We ran PET-OMat-S (machine-learned potential) on neutral Sr on the Ca site in tetragonal Sr-Ca-Cu compound Sr2CaCu2 in P4/mbm (30-atom supercell, referenced to the pure elements) and found that its energy of formation is 0.15 eV.
We ran rev-vdW-DF2 on hexagonal tantalum tungsten selenide TaWSe4 in P-6m2 and found that its DOS within ~0.4 eV of EF is 0.391 states/eV per atom.
We ran r²SCAN on the (11-20) face of rhombohedral Ru-Ir-Co compound Ru2IrCo4 in R3m (3.9 Å thick film) and found that its computed bandgap energy is 0.00 eV.
Experiment gives V (bcc, Im-3m) a mean surface energy of 2.5 J/m². When the (10-11) face of cubic vanadium metal in Im-3m (10.2 Å thick film) is calculated with rev-vdW-DF2 (remark: doubtful: it includes the strain energy of another functional's geometry), the E_surf is 2.63 J m⁻².
We ran r²SCAN+D4+SOC on rhombohedral In6Se3S5 in R3m and found that its DOS within ~0.4 eV of EF is 0.323 states/eV per atom.
We ran r²SCAN on Hf substituting for Ta in Zr3Ta2C5 in C2/m (1 in 6) and found that its lattice parameter a is 10.84 Å, its b lattice parameter is 3.259 Å, its c is 7.995 Å, its ⟨d⟩ from the doped site to its 6 NNs is 2.306 Å and its lattice volume change on a per-atom basis is 0.848 %.
We ran PET-OMat-S (machine-learned potential) on tetragonal Sr-Ag-Al compound SrAg2Al2 in P4/nmm and found that its shear modulus (VRH average) is 18.08 GPa, its Young's modulus (Voigt–Reuss–Hill average) is 48.92 GPa, its c11 is 76.94 GPa, its c12 is 35.73 GPa, its c13 is 49.72 GPa and its c33 is 75.56 GPa.
We ran DFT-LDA on a neutral O vacancy defect in orthorhombic BaP2O4H4 in Ccce (44-atom supercell, referenced to the pure elements) (remark: doubtful: it includes the strain energy of another functional's geometry) and found that its energy of formation is 4.66 eV.